Calculated properties

Within PBEsol ΔSCF on r2SCAN+rVV10 geometries, a C atom (in C3H9Si; bonded to 3 H and Si; one of 3 alike) of reacted SiMe3(NHSiMe3) (split into C3H9Si (on O) and C3H10NSi (on Hf)) on bare monoclinic HfO2(-111) (coverage 0.76 per nm²) (remark: not checked against measurements; other products may be lower) is found to have a core-level C 1s binding-energy shift (relative to C bonded to 3 H and Si in gaseous SiMe3(NHSiMe3)) of -0.11 eV. Within HSE06 ΔSCF on r2SCAN+rVV10 geometries, a C atom (in a molecule with no bond to the surface; bonded to 3 H and N; one of 3 alike) of intact adsorbed NMe3 on OH/H-terminated Si(100)-(2×1) (one of each per dimer, all OH on the same side of the dimer row) (at a coverage of 0.85/nm²) (remark: not checked against measurements; the surface is metastable, as it has a lower form) is found to have a core-level C 1s binding-energy shift (relative to C bonded to 3 H and N in gaseous NMe3) of -0.59 eV. Within RPBE ΔSCF on r2SCAN+rVV10 geometries, a C atom (bonded to 3 H and N; C-N 1.45 Å) of intact adsorbed Mo(NMe2)4 on bare Mo(110) (coverage 0.89 per nm²) (remark: not checked against measurements; partly dissociated, with a bond stretched by over 18%; the hole is probably overscreened in this small cell; a charge-transfer final state, so the main line may lie higher) is found to have a core-level C 1s binding-energy shift (relative to C bonded to 3 H and N in gaseous Mo(NMe2)4, after adding the adsorbate-free surface's work function) of 0.29 eV. A C atom (in a molecule with no bond to the surface; bonded to 3 F and C; one of 2 alike) of intact adsorbed hexafluoroacetylacetone (enol) on amorphous Si3N4 with 4.3 NH2 and 4.3 NH per nm² (coverage 0.86 per nm²) was studied in r2SCAN ΔSCF on r2SCAN+rVV10 geometries (remark: not checked against measurements; one small patch, and a learned potential made the glass; the surface is metastable, as it has a lower form; at best metastable, as a reacted form is lower; less sure, as electrons probably drifted into a level that the hole pulls down), where its core-level shift of C 1s with respect to the C bonded to 3 F and C in gaseous hexafluoroacetylacetone, averaged over 2 such atoms equals -2.07 eV and its final-state (screening) part of the C 1s shift (relative to C bonded to 3 F and C in gaseous Hhfac, a mean over 2 such atoms) equals -1.50 eV. A C atom (in CO; bonded to O, and to 3 Cu of the surface; one of 2 alike) of the adsorbed product of the step Co(C5H5)(CO)* → Co(C5H5)* + CO* (earlier: CoCp(CO)2 dissociates at its bond to CO) on pristine Cu(111) (at a coverage of 1.14/nm²) was studied in PBEsol ΔSCF on r2SCAN+rVV10 geometries (remark: not checked against measurements; may be in another magnetic state; the product may have lower forms), where its C 1s binding energy shift vs. C bound to O and Co in gaseous CpCo(CO)2 (adsorbate-free surface's work function added) equals -2.18 eV. A C atom (in C6H17HfN2O; bonded to 2 H, N and C; one of 2 alike) of the adsorbed product of the step O-Hf(NEtMe)3* + H2O → O-Hf(NEtMe)2(OH)* + HNEtMe (earlier: Hf(NEtMe)4 binds at O-H and loses NEtMe as HNEtMe) on hydroxylated monoclinic ZrO₂ (001) facet with 7.5 μ-OH groups per nm² (at a coverage of 0.93/nm²) was studied in HSE06 ΔSCF on r2SCAN+rVV10 geometries (remark: not checked against measurements; the product may have lower forms), where its C 1s binding energy shift relative to C bonded to 2 H, N and C in gas-phase Hf(NEtMe)4 equals -0.59 eV. Within r2SCAN ΔSCF on r2SCAN+rVV10 geometries, a C atom (bonded to H, O and 2 C) of intact adsorbed AlMe2(OiPr) on clean, distorted cubic TaN(100) surface (at a coverage of 0.65/nm²) (remark: not checked against measurements; the thin slab distorts; the surface is metastable, as it has a lower form; the slab is probably too thin, so it may be 0.4 eV off; the hole is probably overscreened in this small cell) is found to have a core-level C 1s binding-energy shift (relative to C bonded to H, O and 2 C in gaseous AlMe2(OiPr), after adding the adsorbate-free surface's work function) of -1.18 eV and a final-state (screening) part of the C 1s shift (relative to C bonded to H, O and 2 C in gaseous AlMe2(OiPr), after adding the adsorbate-free surface's work function) of -1.89 eV. A C atom (bonded to 2 F and C, and to Ge of the surface) of intact adsorbed hexafluorobutadiene on p(2×2) asymmetric-dimer phase of clean Si₀.₅Ge₀.₅(100) (at a coverage of 0.82/nm²) was studied in HSE06 ΔSCF on r2SCAN+rVV10 geometries (remark: not checked against measurements; one random arrangement of the alloy), where its C 1s binding energy shift relative to C bonded to 2 F and C in gas-phase C₄F₆ equals -2.58 eV.